Q: What does SevenNet-0 (machine-learned potential) give for a neutral Zr vacancy defect (VZr) (site 3 of 3) in HfZr3NbN5 in Cm, monoclinic (30-atom cell, from the pure elements)?
A: The formation energy is 2.41 eV.

Task: estimate the DFT-LDA result for the Al4AsSb3 (010) surface in Cm, monoclinic (10.7 Å film) (remark: doubtful: it includes the strain energy of another functional's geometry).
Answer: E_surf 0.73 J/m^2

Task: estimate the DFT (PBEsol) result for the (101) surface of Zr2Au in I4/mmm (12.6 Å film).
Answer: electronic density of states near the Fermi level (within about 0.2 eV) 0.809 states/eV per atom

Task: estimate the DFT (PBEsol) result for Zr2N in P4_2/mnm, tetragonal.
Answer: atomic volume 15.7 Å³/atom

Q: What does DFT (PBE) give for a neutral Mn vacancy defect (VMn) (next to 4 Mn and 4 Si) in inverse Heusler Mn2CoSi (32-atom cell) (remark: doubtful)?
A: The electronic density of states near the Fermi level (within about 0.4 eV) is 0.584 states/eV per atom, the total magnetization of the cell is 23 Bohr magnetons and the maximum spin magnetic moment on a single atom is 2.841 Bohr magnetons.

Task: estimate the PBE+D3 result for Bi2Sb2STeSe4 in Pm.
Answer: directionally averaged hole effective mass (harmonic mean) 0.158 mₑ

Task: estimate the DFT (PBE) result for P2TaNbO8 in Immm, orthorhombic (remark: doubtful: the cell and its end members may not have kept one structure).
Answer: ΔE_mix vs. Cmmm PTaO4 and Cmmm PNbO4 -4.131 meV/atom

Q: What does PBE+D3(BJ) give for a neutral In vacancy (site 2 of 2) in InS in P-6m2 (under +3% of biaxial strain in the (0001) plane, 32-atom cell, In-rich)?
A: The formation energy is 2.86 eV.

Task: estimate the DFT (PBEsol) result for RhCo in Amm2, orthorhombic.
Answer: net magnetization 0.97 μB/atom

Q: What does MACE-MPA-0 (machine-learned potential) give for a neutral Hf vacancy defect (VHf) (site 1 of 2) in Hf2ZrTiO8 in Pmm2, orthorhombic (24-atom cell, from the pure elements)?
A: The formation energy is 16.38 eV.

Q: What does DFT-LDA give for the LaYSc2O6 (010) surface in Cm, monoclinic (3.4 Å film)?
A: The E_surf is 1.26 J/m^2.

Task: estimate the DFT (PBEsol) result for the TiVO4 (100) surface in Cmmm, orthorhombic (6.4 Å film).
Answer: E_surf 0.34 J/m^2

Q: What does DFT (PBEsol) give for a vanadium substitutional on Ge in GeSi2N4 in P2_1/m, monoclinic (1 in 4)?
A: The calculated width of the largest electronic gap close to E_F is 1.415 eV and the calculated E_gap (HOMO-LUMO) is 0.163 eV.

Task: estimate the DFT (PBEsol) result for Cu2InAlO4 in C2/m, monoclinic.
Answer: Θ_D (elastic) 446.1 K

Q: What does HSEsol give for SiC in P3m1?
A: The calculated width of the largest electronic gap close to E_F is 2.608 eV and the calculated E_gap (HOMO-LUMO) is 2.608 eV.
Experimentally, SiC (phase not stated) has a band gap of 3.0 eV (298 K).

Q: What does WC give for the aluminium sulfide (0001) surface in R-3c, rhombohedral (10.9 Å film)?
A: The ionization potential (IP) is 7.25 eV.